DFT results

Ir$_3$ZrB$_2$ in P6/mmm, #191 | r2SCAN | unsigned quadrupole coupling constant (QCC) of Ir 216 MHz | highest-frequency Ir NQR line 112 MHz | zz component of the B electric-field-gradient tensor in its principal axis system -0.34 ×10²¹ V/m² | unsigned quadrupole coupling constant (QCC) of B 0.335 MHz | highest-frequency B NQR line 0.168 MHz
Ir$_5$RuNb$_2$ in Pbam, #55 | r2SCAN | unsigned quadrupole coupling constant (QCC) of Ru 22.7 MHz | highest-frequency Ru NQR line 6.80 MHz
Sn$_3$AuPd$_4$Sr$_2$ in P$\bar{4}$m2, #115 | r2SCAN | unsigned quadrupole coupling constant (QCC) of Au 107 MHz | highest-frequency Au NQR line 53.7 MHz
CuLa$_2$ in I4/mmm, #139 | r2SCAN | unsigned quadrupole coupling constant (QCC) of Cu 6.86 MHz | highest-frequency Cu NQR line 3.43 MHz